- (001) surface of SnF4, ligand transfer F* + BCl3 → Cl* + BFCl2, which hands Cl to a top Sn atom (originally bonded to 6 F; already with 2 Cl in place of as many F), surface unit cell of 1.65 nm²: rev-vdW-DF2//r2SCAN+rVV10 (remark: not checked against measurements; includes a rearrangement after desorption; the product has a lower form) desorption energy (E_des) of the gas-phase product -0.30 eV
- amorphous Si3N4 with 4.3 F and 4.3 NH per nm², etch step (*N)2(*NH)SiF + HF(g) + HF(g) → (*N)(*NH)SiF2 + *NH + HF(g) (HF breaking the Si-N back bond (to *N), with a second HF as the proton's relay), at the Si that starts bonded to F at 1.59, N at 1.69, N at 1.80 and N at 1.84 Å, whose 1.80 Å bond breaks, 1.16 nm² cell: rev-vdW-DF2//r2SCAN+rVV10 (remark: not checked against measurements; a better way to the gas may need less; a ligand bridges two atoms, which the equation doesn't show; its edge-sharing tetrahedra may be unusually reactive; one patch of a glass that a learned potential made; one site of one small amorphous model; the surface is metastable, as it has a lower form) desorption energy of the gas-phase product 0.48 eV
- Si0.5Ge0.5(100)-(2×1):H surface (one H per dimer atom), reaction Si-H* + Sn(NMe2)4 → Si-Sn(NMe2)3* + HNMe2 (ligand exchange on a hydrogen-ended surface), surface cell area 1.22 nm²: rev-vdW-DF2//r2SCAN+rVV10 (remark: not checked against measurements; includes a rearrangement after desorption; one random arrangement of the alloy) E_des of the gaseous product -0.11 eV
- otherwise clean Si(001)-2×1 with rebonded SB steps, reaction CH3* + H* → CH4(g) (recombinative desorption) at the two atoms of the upper terrace's last dimer (Si-CH3 and Si-H), 4.73 nm² cell: RPBE//r2SCAN+rVV10 (remark: not checked against measurements; its electronic state is in doubt; other bonds change too; the steps were kept buckled, though a level form with spins is lower in some methods) E_des of the gaseous product -0.24 eV
- α-cristobalite SiO2(101) with a single-silanol density of 4.9 nm⁻², reaction O-Zr(NEtMe)3* + N2H4 → O-Zr(NEtMe)2(NHNH2)* + HNEtMe (co-reactant's ligand exchange; following O-H* + Zr(NEtMe)4 → O-Zr(NEtMe)3* + HNEtMe; the grafted Zr is bonded to one O and one OH of the surface), 1.63 nm² surface cell: RPBE//r2SCAN+rVV10 (remark: not checked against measurements; includes a rearrangement after desorption; other bonds change too) desorption energy E_des of the gaseous product -0.97 eV
- RuAl(110) with 4.0 Cl per nm² on the terrace, etch step *RuCl + *Cl → RuCl2(g) (the Ru is an adatom, and takes Cl from the terrace), surface unit cell of 1.00 nm²: RPBE//r2SCAN+rVV10 (remark: not checked against measurements; its electronic state is in doubt; r2SCAN+rVV10's magnetism here may be an artefact; the open-shell product is less sure; the product is barely a minimum) desorption energy (E_des) of the gas-phase product 2.90 eV
- Ge(100)-2×1 with the dangling bond of every dimer atom saturated by one H, etch step (*Ge)2(*GeH)Ge• + Cl2(g) → (*Ge)2(*GeH)GeCl + Cl(g) (the dangling bond taking Cl from Cl2), 1.28 nm² supercell: HSE06-D3(BJ)//r2SCAN+rVV10 (remark: not checked against measurements; other bonds change too) desorption energy of the gas-phase product 1.60 eV
- zinc-blende ZnS(110), with one H2S for each top Zn, a third of them split into SH and H, etch step *Zn + *SH + HI(g) → *Zn-I + H2S(g) (HI turning SH into H2S), 1.22 nm² cell: ωB97M-V//r2SCAN+rVV10 (remark: not checked against measurements; includes a rearrangement after desorption) desorption energy (E_des) of the gas-phase product -0.55 eV
- (11-20) facet of α-AlF3, ligand transfer F* + Hhfac → hfac* + HF, which hands hfac to a top Al atom (originally bonded to 5 F), surface unit cell of 1.39 nm²: HSE06-D3(BJ)//r2SCAN+rVV10 (remark: not checked against measurements; includes a rearrangement after desorption) desorption energy (E_des) of the gas-phase product -0.56 eV